First-principles data

crystal	symmetry	system	functional	remark	result
BaGdO3	R-3c	(10-10) surface, 7.1 Å film	HSE12s	doubtful: this k-mesh is coarse for a metal	E_vac − E_CBM 3.38 eV
SbAs₃N₄O₄	P1	-	r²SCAN	-	mean atomic volume 16.1 A^3/atom